Calculated properties

Eu3CeO4 in Amm2, at 15 GPa
functional: HSE06
net magnetization: 2.87 μB per atom

AlN4Sc3 in P3m1, constrained to the In3AlN4 lattice
functional: HSE06
computed band gap: 4.01 eV